{"compound": "wurtzite InAs", "space_group": "P63mc", "method": "r2SCAN+rVV10", "average on-site harmonic force constant for indium [N/m]": 130, "average on-site harmonic force constant for arsenic [N/m]": 151}
{"compound": "RbScO₂", "space_group": "#194", "system": "temp. 600 K", "method": "r²SCAN", "frequency at 50% cumulative lattice thermal conductivity [cm-1]": 91, "frequency at 90% cumulative lattice thermal conductivity [cm-1]": 277}
{"compound": "BeSiAsP", "space_group": "#9", "method": "r²SCAN", "remark": "without LO-TO splitting", "top zone-centre optical mode [cm-1]": 582}
{"compound": "Hf₆Al₆N", "space_group": "#227", "method": "r²SCAN", "αV/3 at 100 K [ppm/°C]": 4.4, "αV/3 at 200 K [ppm/°C]": 6.9, "αV/3 at 300 K [ppm/°C]": 7.8, "αV/3 at 400 K [ppm/°C]": 8.2, "αV/3 at 500 K [ppm/°C]": 8.4, "αV/3 at 700 K [ppm/°C]": 8.5}
{"compound": "bismuth titanate", "space_group": "#9", "system": "holes", "method": "HSE06 + SOC", "thermoelectric power (TEP) at 300 K with doping of 1e+18 per cubic centimetre [uV/K]": 703, "thermoelectric power (TEP) at 300 K with doping of 1e+19 per cubic centimetre [uV/K]": 505, "thermoelectric power (TEP) at 300 K with doping of 1e+20 per cubic centimetre [uV/K]": 308, "thermoelectric power (TEP) at 300 K with doping of 1e+21 per cubic centimetre [uV/K]": 120}
{"compound": "BaSrTa₂O₇", "space_group": "#71", "method": "r²SCAN", "root-mean-square displacement of Ba along one axis at 0 K [angstrom]": 0.038, "root-mean-square displacement of Sr along one axis at 0 K [angstrom]": 0.040, "root-mean-square displacement of Ta along one axis at 0 K [angstrom]": 0.027, "root-mean-square displacement of O along one axis at 0 K [angstrom]": 0.058}
{"compound": "LiLa(CO3)2", "space_group": "C2/c", "method": "r²SCAN", "shortest C–O bond length [angstrom]": 1.27, "shortest Li–O bond length [angstrom]": 1.87, "shortest La–O bond length [angstrom]": 2.52}
{"compound": "Sr₂GaSiP", "space_group": "#11", "system": "temp. 600 K", "method": "r2SCAN+rVV10", "median heat-carrier speed in the most thermally conductive direction [km s⁻¹]": 1.9, "median τph (heat carriers, highest-κ direction) [ps]": 4.0}
{"compound": "LaZn₂PN₄", "space_group": "#121", "method": "r²SCAN", "vib. free energy (50 K) [meV per atom]": 75, "vib. free energy (100 K) [meV per atom]": 73, "vib. free energy (200 K) [meV per atom]": 64, "vib. free energy (298 K) [meV per atom]": 48, "vib. free energy (600 K) [meV per atom]": -35, "vib. free energy (1000 K) [meV per atom]": -199}
{"compound": "stillwellite-(Ce) (CeSiBO₅)", "method": "r2SCAN+U", "remark": "without LO-TO splitting", "top zone-centre optical mode [cm-1]": 1142}
{"compound": "wolframite-type scandium tantalate", "system": "conduction electrons", "method": "r2SCAN + SOC", "maximum power factor per unit relaxation time (PF/τ) at 300 K [×10¹⁰ W/(m K² s)]": 30, "maximum power factor per unit relaxation time (PF/τ) at 600 K [×10¹⁰ W/(m K² s)]": 38, "maximum power factor per unit relaxation time (PF/τ) at 900 K [×10¹⁰ W/(m K² s)]": 37}
{"compound": "Na₂Cu₂ZrS₄", "space_group": "#12", "method": "r²SCAN", "Na phonon band center [cm-1]": 134, "Cu phonon band center [cm-1]": 119, "Zr phonon band center [cm-1]": 145, "S phonon band center [cm-1]": 240}
{"compound": "Ba₃Al₄O₉", "space_group": "#2", "system": "holes", "method": "HSE06 + SOC", "remark": "The holes are so heavy that they may hop rather than move in bands, which the calculation assumes", "thermoelectric power (TEP) at 600 K with doping of 1e+18 per cubic centimetre [uV/K]": 766, "thermoelectric power (TEP) at 600 K with doping of 1e+19 per cubic centimetre [uV/K]": 568, "thermoelectric power (TEP) at 600 K with doping of 1e+20 per cubic centimetre [uV/K]": 370, "thermoelectric power (TEP) at 600 K with doping of 1e+21 per cubic centimetre [uV/K]": 174}
{"compound": "spinel zinc manganite", "method": "r2SCAN+U", "highest phonon frequency ω_max [cm-1]": 702, "zone-center wavenumber νLO of the highest longitudinal mode [cm-1]": 691, "⟨ωph⟩ [cm-1]": 364, "Debye temperature θD from the average phonon frequency [K]": 698, "largest frequency gap in the phonon band structure [cm-1]": 0, "vibrational zero-point energy [meV per atom]": 67.6}
{"compound": "Ga₃AlP₄", "space_group": "#121", "system": "Ga 2p core electrons, reference: gallium, in space group 64", "method": "r²SCAN", "binding energy EB (E_VBM = 0) [eV]": 1116.38, "BE shift [eV]": -0.02, "initial-state contribution to the binding energy shift [eV]": -0.72, "final-state screening contribution to the chemical shift [eV]": 0.69}
{"compound": "TlHgCl₃", "space_group": "#62", "method": "r2SCAN+rVV10", "root-mean-square displacement of Tl along one axis at 0 K [angstrom]": 0.048, "root-mean-square displacement of Hg along one axis at 0 K [angstrom]": 0.045, "root-mean-square displacement of Cl along one axis at 0 K [angstrom]": 0.066}
{"compound": "C₁₂H₂AgCl₂N₄", "space_group": "#13", "method": "r2SCAN+rVV10", "average on-site harmonic force constant for silver [N/m]": 44, "average on-site harmonic force constant for carbon [N/m]": 756, "average on-site harmonic force constant for nitrogen [N/m]": 622, "average on-site harmonic force constant for hydrogen [N/m]": 230, "average on-site harmonic force constant for chlorine [N/m]": 171}
{"compound": "HgCd₂Te₂Se", "space_group": "#36", "method": "r2SCAN+rVV10 and r2SCAN", "effective e33 along the optimum direction [C/m2]": 0.18, "highest longitudinal piezoelectric charge constant d [pC/N]": 5.6, "largest shear piezoelectric strain coefficient [pC/N]": 10.1, "hydrostatic piezoelectric strain coefficient (magnitude) [pC/N]": 2.1, "maximum g33 over all directions [mV m/N]": 45.1, "square of the maximum thickness-mode electromechanical coupling factor [%]": 0.3}
{"compound": "trigonal yttrium oxysulfide", "system": "temp. 300 K", "method": "r²SCAN", "lattice thermal conductivity [W/m·K]": 16, "κ_lat without phonon-isotope scattering [W/m·K]": 16, "lattice thermal conductivity including grain-boundary scattering (100 nm grains) [W/m·K]": 9.0, "lattice thermal diffusivity (D_lat) [mm²/s]": 7.5, "constant-volume volumetric heat capacity ρc_v [MJ/(m³ K)]": 2.12, "anharmonic phonon linewidth as a percentage of phonon frequency (weighted by heat capacity)": 1.1}
{"compound": "AgCuInGaTe₄", "space_group": "#82", "method": "r2SCAN and r2SCAN+rVV10", "highest polar LO phonon frequency [cm-1]": 212}
{"compound": "Ag₂HgSiSe₂S₂", "space_group": "#42", "method": "r²SCAN", "enthalpy of formation [eV/atom]": -0.4}
{"compound": "Sr₃Al₂Ge₄", "space_group": "#12", "method": "r2SCAN + SOC", "remark": "The undoped crystal's own electrons and holes change the coefficient by 10 μV/K or more up to 10¹⁹ per cm³ at 300 K, up to 10²⁰ at 600 K and up to 10²⁰ at 900 K, and the second set's often at heavier doping and lower temperature too. Those values, of which some even have their sign reversed, hang on the overlap, and on giving electrons and holes the same relaxation time. r2SCAN can close a real gap. HSE06 gives these bands no gap", "S_undoped(300 K) [uV/K]": 3, "S_undoped(600 K) [uV/K]": -5, "S_undoped(900 K) [uV/K]": -16}
{"compound": "Ba₃V₂Se₈", "space_group": "#166", "system": "holes", "method": "r2SCAN + SOC", "remark": "The undoped crystal's own electrons and holes change the coefficient by 10 μV/K or more up to 10¹⁸ per cm³ at 900 K, and the second set's often at heavier doping and lower temperature too. Those values hang on the gap, and on giving electrons and holes the same relaxation time. r2SCAN usually makes a gap too narrow. HSE06 gives these bands a gap of 1.50 eV", "maximum power factor per unit relaxation time (PF/τ) at 300 K [×10¹⁰ W/(m K² s)]": 7.3, "maximum power factor per unit relaxation time (PF/τ) at 600 K [×10¹⁰ W/(m K² s)]": 20, "maximum power factor per unit relaxation time (PF/τ) at 900 K [×10¹⁰ W/(m K² s)]": 32}
{"compound": "La3TiSb5", "space_group": "P63/mcm", "method": "r²SCAN", "Drude plasma frequency in the a direction [eV]": 2.0, "ωp (E ∥ c) [eV]": 4.5}